Calculated properties

r2SCAN+rVV10 gives a ruthenium interstitial (Ru_i) in Mg3CdTe4 (P-43m) (an ordered alloy) a Bader charge of the Ru atom (defect charge +2) of 0.12 e, a Bader charge of the Ru atom (defect charge +1) of -0.09 e, a Bader charge of the Ru atom (defect charge 0) of -0.32 e and a Bader charge of the Ru atom (defect charge -1) of -0.73 e.